Calculated properties

Compound & Symmetry & System & Theory & Result \\
\hline
Ca3AsSb & Pm-3m & - & GGA-PBEsol & ΔE_f -0.91 eV atom⁻¹ \\
Mg3CdZn2O6 & P3m1 & -0.5% uniaxial strain along [11-20] & GGA-PBE & hole effective mass (harmonic mean over directions) 0.828 mₑ; total energy per atom referenced to zero strain 0.119 meV atom⁻¹; uniaxial stress σ (positive in tension) -0.539 GPa \\